Simulation summary

[DFT-r2SCAN] HgNaSe in C2/m, #12: energy of formation = -0.71 eV per atom
[DFT (LDA)] SnCu2Sc2 (110) surface in Cmmm, #65, film 7.9 angstroms in thickness: work function = 3.52 eV
[WC] Al4Ni2IrRu in R-3m, #166: density of states within about 0.4 eV of the Fermi level = 0.474 states/eV per atom
[DFT-PBEsol] MgCdZnO3 in P-4m2, neutral O vacancy (next to 2 Cd and 2 Zn), 48-atom cell: calculated widest gap near the Fermi level = 0.793 eV, calculated gap between filled and empty levels = 0.793 eV